Computed values

We ran LDA on r2SCAN geometries on the (10-11) CTB in Y (P6₃/mmc, No. 194) (remark: not checked against measurements) and found that its fault energy per unit area is 45.2 mJ/m².